First-principles data

compound  space group  functional  result
BiSbSe$_3$  R3m, #160  PBE+D3(BJ)  lattice parameter a 4.085 Å; lattice parameter c 28.23 Å; volumetric mass density 6.932 g/cm3; average distance from each atom to its closest neighbor 2.865 Å; average layer-to-layer distance 9.409 Å
GaW$_9$Si$_{17}$  C2, #5  GGA-PBE  lattice parameter a 13.93 Å; b 8.035 Å; lattice parameter c 8.069 Å